Computed values

rhombohedral AuRb₄S in R-3m
functional: r²SCAN+rVV10
bulk modulus B: 14 GPa

orthorhombic Fe₅Ti in Cmmm, (0 4 1) surface
functional: r2SCAN
γ_surf: 2.5 J m⁻²

monoclinic Na₂Ti₃O₇ (sodium trititanate) in P2₁/m
functional: r²SCAN+rVV10
E_f: -3.1 eV/atom
experiment: formation enthalpy -3489.5 kJ/mol, or -3.0138 eV/atom (298 K)

tetragonal HfSiO₄ (hafnium orthosilicate) in I4₁/amd, (1 0 0) surface
functional: r2SCAN
adsorption energy of H₂O at a cation site: -1.11 eV
adsorption energy of CO at a cation site: -0.50 eV
E_ads(CO) − E_ads(H₂O) on a metal or metalloid ion: 0.61 eV

tetragonal TaSiAs in P4/nmm, (0 0 1) surface
functional: r2SCAN
remark: on (001), next to As and Ta
activation barrier E_a for dissociative adsorption of H₂(g) calculated with the r2SCAN functional: 1.016 eV
dissociative chemisorption energy of H₂ with fragments on neighbouring sites at the r²SCAN level: 0.30 eV
E_TS(H₂ dissociation, r²SCAN): 1.02 eV

Hf3TiO8 in I-42m
functional: DD-r²SCANH with spin-orbit coupling
computed band gap: 5.8 eV

Gd2Mo3O12 in P-421m
functional: r²SCAN+U
computed band gap: 4.1 eV

hexagonal Fe₂Ta in P6₃/mmc
functional: r2SCAN
mean atomic volume: 14 Å³ per atom

orthorhombic Ti₂CdO₅ in Cmcm
functional: HSE06 with spin-orbit coupling where it matters, over all directions
CBM effective mass: 2.24 m0

rhombohedral WZn₃O₆ in R3
functional: r2SCAN
shear modulus μ: 47 GPa
Young's modulus (Y): 128 GPa

monoclinic Hf₂Y₂N₃ in C2/m
functional: r²SCAN+rVV10
calculated density: 9.11 g/cm³
energy relative to the most stable decomposition products: 45 meV atom⁻¹
crystal binding energy relative to isolated atoms: 6.94 eV/atom
total density of states (TDOS) at E_F: 0.29 per eV per atom

orthorhombic InYTe₃ in Cmc2₁
functional: G0W0 from r²SCAN (with r²SCAN's spin-orbit coupling added)
computed E_g^dir (G0W0+SOC): 1.50 eV
lowest direct bandgap relative to the fundamental bandgap (one-shot GW with spin-orbit interaction): 0.00 eV

monoclinic CaNb₂O₆ (calcium metaniobate) in P2₁/c, (0 1 2) surface
functional: r2SCAN
r2SCAN-calculated energy of nondissociative adsorption of H₂: -0.11 eV

ZnGeTeO6 in P-31c
functional: HSE06
mean atomic volume: 10 Å³ per atom

thallium indium disulfide-III in P6₃/mmc, neutral S vacancy, S-rich chemical potentials
functional: r²SCAN+rVV10
E_form: 2.2 eV

CdZr4N3 in P63/mmc
functional: r2SCAN
shear modulus μ: 91 GPa
Young's modulus (Y): 233 GPa

Sr5Rh14B10 in Fmmm, (113) surface
functional: r2SCAN
γ_surf: 1.7 J m⁻²

monoclinic AgLi₂F₄ in P2₁/c, (1 1 -1) surface
functional: r2SCAN
γ_surf: 0.4 J m⁻²

Bi3O3S in R-3, neutral O vacancy, O-rich
functional: r2SCAN
E_form: 2.4 eV

D03 AlCu₃
functional: r2SCAN
mean atomic volume: 12 Å³ per atom

monoclinic ZrSc₃O₆ in P2₁/m
functional: r²SCAN+rVV10
bulk modulus B: 205 GPa

Pt5GeP in P4/mmm, (001) surface
functional: r2SCAN
remark: perhaps lowered by a distortion
γ_surf: 1.1 J m⁻²

triclinic Cu₃Mo₂O₁₀H₂ in P-1
functional: r²SCAN+U
remark: the magnetic order is undecided
maximum local moment m_max: 0.69 Bohr magnetons
saturation magnetization: 0.00 T
min(E_non-FM) − E_FM: -2 meV per magnetic atom

rhombohedral CuGeAsSe in R3m
functional: r²SCAN+rVV10
calculated density: 5.61 g/cm³
energy relative to the most stable decomposition products: -4 meV atom⁻¹
crystal binding energy relative to isolated atoms: 3.67 eV/atom
total density of states (TDOS) at E_F: 0.12 per eV per atom